Computed values

Formula; Symmetry; System; Functional; Remark; Result
Ti2Ir2Co2GaAl; P-4m2; neutral Al-on-Ga antisite, 32-atom cell; GGA-PBEsol; -; "density of states within about 0.4 eV of the Fermi level 0.521 states/eV per atom; spin polarisation near the Fermi level 37.71 %; net spin moment of the cell 7.974 μB; largest spin moment on one atom 0.930 μB"
Ag3Al2Sc; P63/mmc; -; AM05; -; density of states within about 0.4 eV of the Fermi level 0.441 states/eV per atom
MgS3Y2; P-3m1; -; GGA-PBEsol; -; "shear modulus (Hill average) 48.32 GPa; Young's modulus (Hill average) 123.0 GPa; elastic constant C11 147.4 GPa; elastic constant C12 51.56 GPa; elastic constant C13 68.82 GPa; elastic constant C33 136.5 GPa"
CoNiZr2(010); P21/m; 6.0-Å-thick slab; GGA-PBEsol; -; density of states within about 0.2 eV of the Fermi level 0.812 states/eV per atom
Mo2NbW3(110); Imma; 8.1-Å-thick slab; vdW-DF3-opt2; -; work function 4.28 eV
ZrRuPdGa; I-4m2; neutral Ru-on-Pd antisite, 32-atom cell; r²SCAN; -; density of states within about 0.4 eV of the Fermi level 0.349 states/eV per atom
Au2RhSc; I4/mmm; -; SevenNet-0 (machine-learned potential); doubtful: it relaxed to a cell whose proportions differ from the given one's by over 8%; bulk modulus 134 GPa
O8SnTi3; P2; arsenic incorporated on the oxygen sublattice (site 2 of 4), 1 of 16 replaced; r2SCAN+rVV10; -; substitution energy 7.95 eV
Al2Co3NiPt4; Amm2; -; r²SCAN; -; volume 13.3 Å³ per atom
Cd4Te7Zn3; R3m; thallium incorporated on the cadmium sublattice (site 1 of 4), 1 of 12 replaced; SOGGA; doubtful: it includes the strain energy of another functional's geometry; substitution energy 1.14 eV
ordered Mg0.25Cd0.25Zn0.5Se(010); Cm; 4.1-Å-thick slab; r²SCAN; -; calculated band gap 2.87 eV
AcCsSSe(11-20); R3m; 4.5-Å-thick slab; HSE; -; "mean distance to the nearest neighbour 2.979 Å; distance between the film's outermost nuclei 3.037 Å; shortest distance between two atoms 2.799 Å"
Sc5Ga2Si; Fmmm; Nb substituting for Sc (11-fold site), 1 in 20; r²SCAN; -; substitution energy 0.84 eV
N5Nb7Ta; Amm2; neutral nitrogen vacancy (next to 6 Nb), 26-atom host supercell, chemical potentials taken from the elemental phases; r²SCAN; -; defect formation energy 2.68 eV
α-Sr2VO4; I4/mmm; (100) surface, 5.7 Å film; HSE; -; net moment 0.14 μB per atom
CrPd14Te; P4/mmm; -; HSE; -; "density of states within about 0.4 eV of the Fermi level 0.673 states/eV per atom; spin polarisation near the Fermi level 39.34 %; largest spin moment on one atom 3.621 μB"